Calculated properties

When CCHCHCHCHC adsorbed on the Ru(10-15) surface is calculated with r2SCAN+rVV10//rev-vdW-DF2 (remark: the same calculation in rev-vdW-DF2 missed its lab check), the formation energy (against CH4(g) and H2(g)) is 4.88 eV.